DFT results

gaseous Rh(N(CH3)2)(cod), cod: 1,5-cyclooctadiene by ωB97X-D3(BJ) → molecular dipole moment 1.10 D
beta-gallium sesquioxide, Fe–In complex (Fe_{Ga}–In_{Ga}), charge +1, spin 2, on the Ga site with 6 O at a mean 2.00 Å and the Ga site with 6 O at a mean 2.00 Å, about C1 symmetry, nucleus: O with 1 Fe at 1.85 Å and 2 Ga at 1.88 to 2.01 Å, 1.85 Å from the atom with the most spin by hybrid DFT (HSE06) (remark: the ground state is unsure) → net p-electron spin within the atom's projector augmented-wave sphere 0.031 electrons
initially bare cubic TaN(100), after adsorbing 10.4 H per nm², removal of one surface atom as TaH(g), 0.77 nm² cell by r2SCAN+rVV10 (remark: not checked against measurements; a rebuilt layer, which a real surface needn't reach; an upper bound; r2SCAN+rVV10's magnetism here may be an artefact; the slab may be too thin; the starting surface has a lower form) → lowest-energy removal cost among the sites examined, any ligands taken off the surface 8.46 eV
amorphous multicomponent oxide with In, Ga and Zn cations in a mole ratio of 2:1:3, O atom (bonded to 1 In, 1 Ga and 2 Zn; 2.72 Å from the defect) at an O vacancy (charge 0; the missing O was bonded to 2 In, 1 Ga and 1 Zn; nearest metals In at 2.3 Å, In at 2.4 Å, Zn at 2.5 Å, Ga at 3.0 Å and Zn at 3.2 Å) by HSE06 on r2SCAN geometries (remark: such values missed their lab check; a learned potential made the glass; the sign means little, as η is near 1) → ¹⁷O quadrupolar coupling constant C_Q -2.60 MHz
reaction Ru(CO)4* → Ru(CO)3* + CO* on Ru/Si-terminated CsCl-type RuSi(110) precovered with 5.1 Cl per nm², slab cell with a surface area of 0.97 nm² by harmonic transition-state theory on rev-vdW-DF2 (remark: this method missed its lab check on clean surfaces' barriers; the layer rearranges into a higher form than its reference, and a lower one may exist; the barrier may be too high, as the path starts above the reactants' lowest state; the saddle has no imaginary mode on a rigid slab; may be too fast, as any rise to the separated fragments isn't counted) → log10(kf/s⁻¹) at 200 °C 4.4, log10(kf/s⁻¹) at 300 °C 5.7, log10(kf/s⁻¹) at 400 °C 6.7
a-InZnO (In:Zn = 5:1), In atom (bonded to 6 O; 2.57 Å from the defect) at interstitial H (charge -1; as a hydroxyl; nearest metals In at 2.5 Å, In at 2.6 Å, In at 2.6 Å, In at 2.8 Å and In at 2.9 Å) by LAK on r2SCAN geometries (remark: such values missed their lab check, which had only other elements; a learned potential made the glass; it may ionize in a larger cell; metals trap two of the electrons, and in HSE06 such forms are almost never as stable as charge +1) → ¹¹⁵In quadrupole coupling C_Q (eQV_zz/h) 238 MHz
reaction SiCH3* + H* → CH4* + Si* on Si/Ti-terminated Ti5Si3(0001) by rev-vdW-DF2 (remark: not checked against measurements; the program warned about an electronic state) → energy change of the surface reaction, each species adsorbed on its own 1.30 eV
reaction Pt(MeCp)(CH2)(CH3)2* → Pt(MeCp)(CH3)2* + CH2* on Si-terminated PtSi(011) (axes b < a < c) by harmonic transition-state theory on rev-vdW-DF2 (remark: this method missed its lab check on barriers) → log10(kf/s⁻¹) at 200 °C 6.9, log10(kf/s⁻¹) at 300 °C 8.0, log10(kf/s⁻¹) at 400 °C 8.8, log10 of the reverse rate constant in s⁻¹ at 300 °C, per site at unit coverages 5.8
gas-phase reaction CpTa(CO)₄ + PH₃ → Ta(PH₂)(CO)₄ + cyclopentadiene by PBE0-D3(BJ)//ωB97X-D3(BJ) (remark: the same calculation in ωB97M-V missed its lab check on transition metals' reaction enthalpies) → molar reaction enthalpy ΔrH at T = 298 K 224.9 kJ/mol
wurtzite AlN [P63mc], O on N's site next to Zr on Al's site, charge +1, spin 1/2, about Cs symmetry, nucleus: Al with 4 N at 1.86 to 1.90 Å, 3.19 Å from the atom with the most spin, mean of 2 alike by hybrid DFT (HSE06) → ²⁷Al quadrupolar coupling constant -2.74 MHz, ηQ 0.58, Voronoi spin population of the atom 0.006 electrons, s-projected spin magnetization within the atom's PAW sphere 0.002 electrons, net p-electron spin within the atom's projector augmented-wave sphere 0.002 electrons
unsupported 5-cation-layer ZrO₂ (111) slab cleaved from the centrosymmetric orthorhombic Pbcn phase, Miller indices referred to a 5.0 × 5.6 × 5.2 Å cell, 1 HF adsorbed per 48 Å² surface cell on each side by r2SCAN+rVV10 (remark: the same calculation in HSE06 missed its lab check; the Pbcn crystal isn't quite a minimum; it may have no barrier to the lower form; sensitive to the arrangement of H; only metastable; the k-mesh can miss a band edge) → depth of the bulk valence band maximum below the higher of the two surface vacuum levels 7.86 eV, ionisation energy I from bulk Ev at the face with lower E_vac 7.30 eV
clean InP(110), As atom (bonded to 3 H, and to In of the surface) of intact adsorbed AsH3, θ = 0.68 nm⁻² by HSE06 ΔSCF on r2SCAN+rVV10 geometries (remark: its lab check passed, but had no case like this; its calibration, in a metal, may not carry over) → As 3d5/2 BE (vs. E_vac of the adsorbate-free surface, one-point calibration to experiment) 48.19 eV
amorphous multicomponent oxide with In, Ga and Zn cations in a mole ratio of 10:1:1, In atom (bonded to 5 O and 1 H; to 5 O without the defect; 2.07 Å from the defect) at an O vacancy with one H 2.5 Å away (charge -1; as H on metal; the missing O was bonded to 2 In and 1 Ga; the metals nearest to the vacant site are In at 1.4 Å, Ga at 1.6 Å, In at 2.2 Å, In at 3.2 Å and In at 3.5 Å) by LAK on r2SCAN geometries (remark: such values missed their lab check, which had only other elements; a learned potential made the glass; metals trap two of the electrons, and in HSE06 such forms are almost never as stable as charge +1) → ¹¹⁵In quadrupole coupling C_Q (eQV_zz/h) -201 MHz
GaAs(110) (initially clean) + 4.4 HCl(ads) per nm², reaction HCl(g) → HCl(surface, split or whole), 1.35 nm² slab cell by HSE06//r2SCAN+rVV10 (remark: r2SCAN+rVV10 missed its lab check on metals) → mean ΔE_rxn from zero up to this coverage -1.22 eV, coverage-averaged reaction energy, 2.2 nm⁻² → this coverage -1.29 eV
oxygen vacancy (V_O) close to the interface between amorphous HfO₂ and amorphous Al₂O₃, at a depth of 0.9 Å in amorphous HfO₂ from interface 1, with 1 Al and 2 Hf nearest neighbors, EF = E_VBM of a-HfO₂, relative to molecular O₂ by HISS (remark: one site in one model; the defect moves or rebonds away from this site; not converged with the cell's size; a lower structure may be missing; not checked against measurements) → defect formation energy in charge state +2 -2.63 eV
amorphous In-Ga oxide (In:Ga = 3:1), O atom (neighbours In at 2.08 Å (which has 5 O), In at 2.12 Å (5 O), In at 2.12 Å (5 O); 2.68 Å from the defect) at an O vacancy (charge +2; the missing O was bonded to 3 In; nearest metals In at 2.4 Å, In at 2.6 Å, In at 2.8 Å, In at 2.8 Å and Ga at 2.9 Å) by r2SCAN ΔSCF (remark: not checked against measurements; a learned potential made the glass; without the cell's charged background, about 0.2 eV higher per unit of positive charge) → ΔBE(O 1s) relative to the O mean in the defect-free film 0.10 eV
OH/H-terminated Si(100)-(2×1) (one of each per dimer, all OH on the same side of the dimer row), Ge atom (in Cl3Ge; bonded to 3 Cl, and to Si of the surface) of reacted GeCl4 (split into Cl3Ge (on Si) and Cl (on Si)), θ = 0.85 nm⁻² by HSE06 ΔSCF on r2SCAN+rVV10 geometries (remark: not checked against measurements; the surface is metastable, as it has a lower form; includes a rearrangement of the slab; a 3p hole stands in for the 3d one; other products may be lower) → Ge 3d5/2 XPS peak shift in binding energy, referenced to Ge with 4 bonded Cl neighbours in GeCl₄ vapour -3.33 eV
wurtzite gallium mononitride [P6₃mc], Ge–N complex (Ge_{Ga}–Nᵢ), μ_tot(q = +1) = 1 μB, μ_tot(q = 0) = 0 μB by HISS + one-dimensional multiphonon theory with HSE06 coupling (remark: other routes probably dominate; such values missed their lab check badly, and real capture can be far faster) → electron capture cross-section σn at room temperature via direct multiphonon emission, defect charge q = +1 before capture 2.2e-20 cm²
amorphous multicomponent oxide with In, Ga and Zn cations in a mole ratio of 4:1:1, O atom (bonded to 4 In at 2.11 to 2.21 Å), undefected host, quenched structure no. 5 by HSE06 on r2SCAN geometries (remark: such values missed their lab check; a learned potential made the glass) → ¹⁷O quadrupolar coupling constant C_Q 2.35 MHz
m-HfO₂(1̄11) (bare, then O exchanged for 2 Cl, 3.1/nm²), recoil ejection of HfCl from the surface, HfCl (bridging ligands included) given a 25.31 eV kick normal to and out of the surface, 4 Hf-O, 1 Hf-Cl and 1 Cl-Hf bonds to the surface, Hf lying 2.33 Å below the top atom, 1.31 nm² lateral cell, 0 K, one MD run, desorbing fragment = kicked atoms with retained ligands, minus any that broke loose by r2SCAN molecular dynamics → restoring force on the departing fragment at 10.63 fs 5.93 eV/Å, restoring force on the departing fragment at 22.72 fs 6.71 eV/Å, restoring force on the departing fragment at 35.86 fs 6.46 eV/Å, restoring force on the departing fragment at 49.74 fs 6.63 eV/Å, restoring force on the departing fragment at 64.61 fs 5.97 eV/Å, restoring force on the departing fragment at 81.33 fs 3.92 eV/Å
reaction Cu(cod)* → Cu(cyclo[CCH2CH2CHCHCH2CH2CH])* + H* on Al/Cu-terminated θ-CuAl2(101), cod: 1,5-cyclooctadiene by RPBE//rev-vdW-DF2 → intrinsic activation energy of the surface step, from the adsorbed reactant 1.31 eV
amorphous In-Ga-Zn oxide (In:Ga:Zn = 1:3:2), Ga atom (with a share of the trapped electrons; neighbours O at 1.87, 2.02 and 2.03 Å; nearest metal Zn at 2.43 Å; 2.48 Å from the defect) at interstitial H (charge -1; as a hydroxyl; nearest metals Ga at 2.5 Å, Zn at 2.5 Å, Zn at 2.6 Å, Ga at 2.7 Å and In at 2.9 Å) by DFT (r2SCAN) (remark: a learned potential made the glass; metals trap two of the electrons, and in HSE06 such forms are almost never as stable as charge +1; includes a lasting rearrangement of the glass) → number of s electrons gained within the atom's sphere on introducing the defect 0.17
a-GaZnO (Ga:Zn = 1:2), Zn atom (bonded to 4 O at 1.91 to 2.06 Å) (the highest in coupling of 3 such), undefected host, quenched structure no. 4 by DFT (r2SCAN) (remark: such values missed their lab check; a learned potential made the glass) → ⁶⁷Zn NQCC (C_Q) 21.3 MHz, asymmetry parameter η of the electric field gradient tensor 0.11
(2×2)-O/Ru(0001) (0.25 ML, hcp hollow), O atom (in a molecule with no bond to the surface; bonded to C and Si) of intact adsorbed SiMe3(OMe), θ = 0.99 nm⁻² by RPBE ΔSCF on r2SCAN+rVV10 geometries (remark: its lab check passed, but had no case like this) → binding energy of the O 1s photoemission line (zero at the Fermi level, calibrated using one measured line) 531.94 eV